First-principles data

orthorhombic W2O3(PO4)2 (No. 58) was studied in r2SCAN, where its E(VB) − E(VB−1) equals 0.00 eV.
Within r2SCAN, monoclinic CuBSeS (No. 9) is found to have an E(VB) − E(VB−1) of 0.31 eV.
trigonal Cs3BaPb2F9 (No. 164) was studied in r2SCAN, where its E(VB) − E(VB−1) equals 1.82 eV.
C2H9N4O5P (P-1) was studied in r2SCAN+rVV10, where its E(VB) − E(VB−1) equals 0.12 eV.
orthorhombic MgCoBO4 (No. 62) was studied in r2SCAN+U, where its E(VB) − E(VB−1) equals 0.00 eV.
Within r2SCAN, trigonal Pb2TeO6 (No. 163) is found to have an E(VB) − E(VB−1) of 0.82 eV.
LiTb2CuO2Se2 (P-4m2) was studied in r2SCAN, where its E(VB) − E(VB−1) equals 0.00 eV.
monoclinic magnesium niobate (No. 12) was studied in r2SCAN, where its E(VB) − E(VB−1) equals 0.08 eV.